Simulation summary

LAK on r2SCAN geometries gives an O atom (bonded to 3 In and 1 Zn; 3.23 Å from the defect) at an O vacancy holding one H (charge -1; as H on metal; the missing O was bonded to 3 In; nearest metals In at 1.5 Å, In at 2.2 Å, Ga at 2.5 Å, In at 2.7 Å and In at 3.5 Å) in non-crystalline In–Ga–Zn oxide with [In]:[Ga]:[Zn] = 3:1:2 (remark: such values missed their lab check; a learned potential made the glass; it may ionize in a larger cell; metals trap two of the electrons, and in HSE06 such forms are almost never as stable as charge +1; includes a lasting rearrangement of the glass) a quadrupole coupling C_Q of ¹⁷O of 2.42 MHz. HSE06 on r2SCAN geometries predicts that an O atom (bonded to 2 In and 2 Zn; 2.56 Å from the defect) at interstitial H (charge -1; as H on metal; nearest metals In at 1.9 Å, In at 1.9 Å, Ga at 2.7 Å, Zn at 3.0 Å and Zn at 3.0 Å) in non-crystalline In–Ga–Zn oxide with [In]:[Ga]:[Zn] = 3:1:1 (remark: such values missed their lab check; a learned potential made the glass; usually not the lowest form at this charge; includes a lasting rearrangement of the glass) has a quadrupole coupling C_Q of ¹⁷O of -2.24 MHz. HSE06 on r2SCAN geometries gives an O atom (bonded to 1 In, 1 Ga and 1 Zn; 3.22 Å from the defect) at an O vacancy holding two H (charge +2; as one H on metal and a hydroxyl; the missing O was bonded to 2 In and 1 Zn; nearest metals In at 2.0 Å, Zn at 2.5 Å, Zn at 2.8 Å, Zn at 3.7 Å and Ga at 4.0 Å) in underdense amorphous InGaZnO₄ of density 4.75 g/cm³ (remark: such values missed their lab check; a learned potential made the glass; includes a lasting rearrangement of the glass) a quadrupole coupling C_Q of ¹⁷O of 6.07 MHz. r2SCAN predicts that an O atom (bonded to 2 In and 1 Ga; 2.94 Å from the defect) at interstitial H (charge -1; as H on metal; nearest metals Ga at 1.5 Å, Ga at 2.5 Å, In at 2.6 Å, In at 3.0 Å and In at 3.1 Å) in non-crystalline In–Ga–Zn oxide with [In]:[Ga]:[Zn] = 2:2:1 (remark: such values missed their lab check; a learned potential made the glass; usually not the lowest form at this charge; includes a lasting rearrangement of the glass) has a quadrupole coupling C_Q of ¹⁷O of 4.71 MHz and a field-gradient asymmetry η of 0.15. r2SCAN gives an O atom (bonded to 3 In; 1.91 Å from the defect) at interstitial H (charge +1; as a hydroxyl; nearest metals In at 2.3 Å, In at 2.5 Å, In at 2.6 Å, Ga at 2.6 Å and In at 3.2 Å) in non-crystalline In–Ga–Zn oxide with [In]:[Ga]:[Zn] = 5:1:3 (remark: such values missed their lab check; a learned potential made the glass) a quadrupole coupling C_Q of ¹⁷O of 4.76 MHz and a field-gradient asymmetry η of 0.87. HSE06 on r2SCAN geometries gives an O atom (bonded to 1 In, 2 Ga and 1 Zn; 3.96 Å from the defect) at interstitial H (charge -1; as a hydroxyl; nearest metals Zn at 2.3 Å, Zn at 2.4 Å, In at 2.7 Å, In at 2.7 Å and In at 3.1 Å) in non-crystalline In–Ga–Zn oxide with [In]:[Ga]:[Zn] = 5:1:6 (remark: such values missed their lab check; a learned potential made the glass; metals trap two of the electrons, and in HSE06 such forms are almost never as stable as charge +1; includes a lasting rearrangement of the glass) a quadrupole coupling C_Q of ¹⁷O of -2.77 MHz. HSE06 on r2SCAN geometries gives an O atom (of a hydroxyl; neighbours Zn at 2.05 Å (which has 5 O), Zn at 2.11 Å (5 O), In at 2.23 Å (5 O); H at 0.976 Å; 0.98 Å from the defect) at interstitial H (charge -1; as a hydroxyl; nearest metals Zn at 2.5 Å, Zn at 2.6 Å, Ga at 2.7 Å, In at 2.8 Å and Ga at 3.0 Å) in non-crystalline In–Ga–Zn oxide with [In]:[Ga]:[Zn] = 2:1:1 (remark: such values missed their lab check; a learned potential made the glass; the structure isn't a minimum in HSE06; metals trap two of the electrons, and in HSE06 such forms are almost never as stable as charge +1; includes a lasting rearrangement of the glass) a quadrupole coupling C_Q of ¹⁷O of -5.52 MHz and a field-gradient asymmetry η of 0.51. r2SCAN predicts that an O atom (bonded to 3 In and 1 Ga; 2.89 Å from the defect) at an O vacancy holding one H (charge +1; as H on metal; the missing O was bonded to 2 In and 2 Ga; nearest metals Ga at 2.0 Å, In at 2.1 Å, Ga at 2.3 Å, In at 2.7 Å and Ga at 3.3 Å) in amorphous InGaO_x (In/Ga = 3/1) (remark: such values missed their lab check; a learned potential made the glass) has a quadrupole coupling C_Q of ¹⁷O of -4.24 MHz and a field-gradient asymmetry η of 0.89. r2SCAN gives an O atom (bonded to 3 In; 1.79 Å from the defect) at interstitial H (charge +1; as a hydroxyl; nearest metals In at 2.5 Å, In at 2.7 Å, In at 2.7 Å, In at 2.9 Å and Ga at 2.9 Å) in amorphous In-Ga-Zn oxide (In:Ga:Zn = 3:2:1) (remark: such values missed their lab check; a learned potential made the glass) a quadrupole coupling C_Q of ¹⁷O of 4.79 MHz and a field-gradient asymmetry η of 0.89. HSE06 on r2SCAN geometries predicts that an O atom (bonded to 1 In and 3 Zn at 1.88 to 2.38 Å) in amorphous In-Ga-Zn oxide (In:Ga:Zn = 1:1:2) (defect-free, quenched sample 6) (remark: such values missed their lab check; a learned potential made the glass) has a quadrupole coupling C_Q of ¹⁷O of 1.17 MHz. HSE06 on r2SCAN geometries predicts that an O atom (bonded to 4 In; 3.79 Å from the defect) at an O vacancy holding two H (charge 0; as two H on metals; the missing O was bonded to 4 In; nearest metals In at 1.8 Å, In at 2.4 Å, In at 2.5 Å, In at 3.1 Å and In at 3.7 Å) in amorphous In2O3 (remark: such values missed their lab check; a learned potential made the glass) has a quadrupole coupling C_Q of ¹⁷O of -2.89 MHz. LAK on r2SCAN geometries predicts that an O atom (neighbours Ga at 1.87 Å (which has 4 O), Ga at 1.88 Å (4 O), Ga at 1.92 Å (4 O); 3.11 Å from the defect) at an O vacancy holding one H (charge +1; as H on metal; the missing O was bonded to 3 Ga; nearest metals Ga at 1.9 Å, Ga at 2.2 Å, Ga at 2.3 Å, Ga at 3.3 Å and Ga at 3.7 Å) in non-crystalline Ga₂O₃ (remark: such values missed their lab check; a learned potential made the glass) has a quadrupole coupling C_Q of ¹⁷O of 4.82 MHz and a field-gradient asymmetry η of 0.53. r2SCAN gives an O atom (bonded to 1 Ga and 2 Zn; 2.81 Å from the defect) at an O vacancy holding one H (charge +1; as H on metal; the missing O was bonded to 3 Ga; nearest metals Ga at 1.7 Å, Ga at 2.0 Å, Ga at 2.7 Å, Zn at 3.2 Å and Zn at 3.2 Å) in amorphous Ga-Zn oxide (Ga:Zn = 1:1) (remark: such values missed their lab check; a learned potential made the glass; the sign means little, as η is near 1) a quadrupole coupling C_Q of ¹⁷O of 4.68 MHz and a field-gradient asymmetry η of 0.97. HSE06 on r2SCAN geometries predicts that an O atom (bonded to 1 In and 2 Ga; 3.31 Å from the defect) at interstitial H (charge -1; as H on metal; nearest metals In at 1.9 Å, In at 1.9 Å, Ga at 2.8 Å, Ga at 2.9 Å and In at 3.2 Å) in amorphous In-Ga-Zn oxide (In:Ga:Zn = 4:2:3) (remark: such values missed their lab check; a learned potential made the glass; usually not the lowest form at this charge) has a quadrupole coupling C_Q of ¹⁷O of 4.42 MHz. HSE06 on r2SCAN geometries gives an O atom (neighbours Zn at 2.07 Å (which has 5 O), In at 2.10 Å (4 O), In at 2.21 Å (5 O), In at 2.22 Å (5 O); 3.75 Å from the defect) at interstitial H (charge -1; as H on metal; nearest metals In at 1.9 Å, In at 1.9 Å, Zn at 2.8 Å, Zn at 2.9 Å and In at 3.1 Å) in amorphous In-Zn oxide (In:Zn = 5:1) (remark: such values missed their lab check; a learned potential made the glass; usually not the lowest form at this charge; includes a lasting rearrangement of the glass) a quadrupole coupling C_Q of ¹⁷O of 2.11 MHz and a field-gradient asymmetry η of 0.22. LAK on r2SCAN geometries gives an O atom (bonded to 2 In and 2 Zn at 1.93 to 2.30 Å) in amorphous In-Zn oxide (In:Zn = 1:1) (defect-free, quenched sample 1) (remark: such values missed their lab check; a learned potential made the glass; the sign means little, as η is near 1) a quadrupole coupling C_Q of ¹⁷O of 1.15 MHz.